DFT results

Crystal  Space group  Theory  Mean atomic volume [Å3/atom]
CsLaTiNbO6  F-43m  SevenNet-0 (machine-learned potential)  13.5